Within r2SCAN+U, GaFeCdCaO$_{5}$ in No. 19 is found to have a bulk modulus of 145 GPa.
lithium nickel oxide (Li$_{2}$Ni$_{31}$O$_{32}$) in No. 166 was studied in r2SCAN+U, where its bulk modulus equals 205 GPa.
Within r2SCAN, YCu3P2 in P-3m1 is found to have a bulk modulus of 122 GPa.
LiVO3 in Pca21 was studied in r2SCAN+U, where its bulk modulus equals 47 GPa.
Within PBEsol, Ta3Re2 in I4/mmm is found to have a bulk modulus of 283 GPa.
NiIrSb2 in Pnnm was studied in r2SCAN, where its bulk modulus equals 154 GPa.
LuY2CuO6 in P2/c was studied in r2SCAN, where its bulk modulus equals 160 GPa.
molybdenum oxide (MoO$_{3}$) in No. 198 was studied in r2SCAN, where its bulk modulus equals 69 GPa.
Within r2SCAN, intermetallic Pd$_{2}$CuAl in No. 139 is found to have a bulk modulus of 177 GPa.
CsTlLa2Th2Ti2O12 in Pmma was studied in r2SCAN, where its bulk modulus equals 61 GPa.
Within r2SCAN, Bi$_{2}$Te$_{3}$O$_{12}$ in No. 164 is found to have a bulk modulus of 78 GPa.
palladium gallium fluoride (PdGaF$_{7}$) in No. 15 was studied in r2SCAN+rVV10, where its bulk modulus equals 37 GPa.
Within r2SCAN, hafnium ruthenium telluride (HfRuTe) in No. 216 is found to have a bulk modulus of 157 GPa.
Within r2SCAN, Ti$_{2}$CO in No. 123 is found to have a bulk modulus of 258 GPa.
Within r2SCAN, Bi$_{25}$RhMg$_{24}$Li$_{2}$Na$_{26}$ in No. 3 is found to have a bulk modulus of 26 GPa.
nickel manganese oxide (Ni$_{31}$MnO$_{32}$) in No. 10 was studied in r2SCAN+U, where its bulk modulus equals 211 GPa.
intermetallic Th$_{2}$CuAl in No. 38 was studied in r2SCAN, where its bulk modulus equals 70 GPa.
Within r2SCAN, CuSm₂LiO₂Se₂ in P4̄m2, no. 115 is found to have a bulk modulus of 80 GPa.
Tl3CdCl5 in C2/m was studied in r2SCAN+rVV10, where its bulk modulus equals 23 GPa.
LaIr2Al9 in I41/amd was studied in r2SCAN, where its bulk modulus equals 122 GPa.
Within r2SCAN+rVV10, potassium telluride (KTe$_{4}$) in No. 14 is found to have a bulk modulus of 18 GPa.
Within r2SCAN, yttrium magnesium hafnium sulfide (Y$_{2}$MgHfS$_{6}$) in No. 14 is found to have a bulk modulus of 78 GPa.
lutetium indium sulfide (LuInS$_{2}$) in No. 166 was studied in r2SCAN+rVV10, where its bulk modulus equals 51 GPa.
Experiment gives Dy2O3 (Ia-3) a bulk modulus of 150 GPa (293 K). Dy2O3 in R-3c was studied in r2SCAN, where its bulk modulus equals 153 GPa.
Within r2SCAN, Pd$_{9}$Rb$_{3}$Ge$_{4}$Si$_{2}$ in No. 8 is found to have a bulk modulus of 90 GPa.
Gd3ScO6 in Cmc21 was studied in r2SCAN, where its bulk modulus equals 141 GPa.
Ti$_{2}$NS$_{2}$ in No. 166 was studied in r2SCAN, where its bulk modulus equals 54 GPa.
Within r2SCAN+U, zinc cobalt oxide (Zn$_{3}$CoO$_{4}$) in No. 31 is found to have a bulk modulus of 149 GPa.
Within r2SCAN, Hf$_{3}$Si$_{2}$N$_{6}$ in No. 166 is found to have a bulk modulus of 273 GPa.
Within r2SCAN, Na2WO4 in P-1 is found to have a bulk modulus of 41 GPa.
Within PBEsol, intermetallic YZrNi$_{2}$ in No. 38 is found to have a bulk modulus of 108 GPa.
Within r2SCAN+rVV10, Sb3TeSe3 in I-43m is found to have a bulk modulus of 32 GPa.